Calculated properties

formula; symmetry; theory; remark; result
orthorhombic TaNbP₂; Imm2; DFT-PBE; doubtful; "shear modulus (Hill average) 110.0 GPa; Young's modulus (Hill average) 278.2 GPa; Poisson's ratio (Hill average) 0.265; longitudinal speed of sound in a polycrystal 6.266 km/s; transverse speed of sound in a polycrystal 3.546 km/s; elastic Debye temperature 466.6 K"
GaTaCGe; P3m1; MACE-MPA-0 (machine-learned potential); -; "shear modulus (Hill average) 21.13 GPa; Young's modulus (Hill average) 58.57 GPa; elastic constant C11 116.2 GPa; elastic constant C12 83.54 GPa; elastic constant C13 61.37 GPa; elastic constant C33 126.4 GPa"
PtPdFe2; Pmmm; PET-OMat-S (machine-learned potential); -; "shear modulus (Hill average) 83.37 GPa; Young's modulus (Hill average) 213.4 GPa; Poisson's ratio (Hill average) 0.280; longitudinal speed of sound in a polycrystal 4.699 km/s; transverse speed of sound in a polycrystal 2.599 km/s; elastic Debye temperature 358.6 K"
orthorhombic Ge₇Si₃; Imm2; SevenNet-l3i5 (machine-learned potential); -; "shear modulus (Hill average) 35.14 GPa; Young's modulus (Hill average) 91.10 GPa; Poisson's ratio (Hill average) 0.296; Vickers hardness (empirical estimate) 5.306 GPa; longitudinal speed of sound in a polycrystal 5.280 km/s; transverse speed of sound in a polycrystal 2.841 km/s"